r2SCAN predicts that v_Hf in monoclinic HfO2 (net spin 1 μB at charge -3 and 0 μB at charge -4) (remark: one charge is never the lowest (negative U); the host also self-traps holes; from an extrapolated curve; such barriers missed their lab check, and real ones can be far lower) has a ΔEb for hole capture, q = -4 (classical, from potential energy curves along the configuration coordinate) of 0.04 eV and a Marcus barrier for hole capture in charge state -4 of 0.00 eV.